Calculated properties

1. Fm-3m LiH(100) with a F-43m InSb(100) overlayer: r2SCAN+rVV10 W_sep 0.391 J m⁻², shortest film–substrate distance 2.06 angstrom, interfacial dipole 1.22 eV
2. Immm Rb₂PtS₂(001) with a Cmce Bi₂TeO₆(010) overlayer: r2SCAN+rVV10 W_sep 0.669 J m⁻², shortest film–substrate distance 2.82 angstrom, interfacial dipole 2.71 eV
3. I4/mmm Ca₄Bi₂O(001) with a Fm-3m NaF(100) overlayer: r2SCAN+rVV10 W_sep 0.559 J m⁻², shortest film–substrate distance 2.36 angstrom, interfacial dipole -1.34 eV
4. Pm-3m ThTe(110) with a Pm-3m NdCd(110) overlayer: r2SCAN+rVV10 W_sep 1.94 J m⁻², shortest film–substrate distance 3.34 angstrom, Φ(NdCd) − Φ(ThTe) 0.886 eV